DFT results

Within r2SCAN, the (10-10) face of Hf<sub>3</sub>Cu<sub>4</sub>Si<sub>2</sub> (P-62m) (terminated by a half-occupied layer of Cu over Si and, on the other side, terminated by a half-occupied layer of Cu over HfCu<sub>2</sub>) is found to have an avg. surface energy γ<sub>s</sub> of 2.30 J/m^2 and an average tensile surface stress (τ<sub>11</sub> + τ<sub>22</sub>)/2 of 1.8 N/m.